formula, system, functional, remark, result
"Si(100)-(2×1), with one F on each dimer atom", "etch step (*Si)SiF3 + HF(g) → *SiH + SiF4(g) (HF breaking the last Si-Si back bond; once the site has reacted with 2 F2; Ge in place of one of the site's Si neighbours), 1.18 nm² cell", rev-vdW-DF2//r²SCAN+rVV10, r2SCAN+rVV10 missed its lab check on barriers, "activation barrier (from the adsorbed state) 1.31 eV; transition-state energy (relative to the separated reactants) 1.10 eV; reverse barrier (from the adsorbed products) 2.73 eV; overall barrier (largest rise from any state to a later one, desorption included) 1.31 eV"
"methylated amorphous SiO2 (a model of SiOCH), with 2.8 Si-CH3 and 1.4 OH per nm², carrying the product of O-H* + Ru(EtCp)2 → O-Ru(EtCp)* + EtCpH", "reaction Ru(EtCp)* + H2 → RuH* + EtCpH, 1.45 nm² periodic slab model", r²SCAN+rVV10, not checked against measurements; a lower path may exist; a spin crossing wasn't calculated; one patch of a glass that a learned potential made; the precursor's own reaction is doubtful; the slab may have a lower form, activation barrier (from the adsorbed state) 1.84 eV; transition-state energy (relative to the separated reactants) 1.31 eV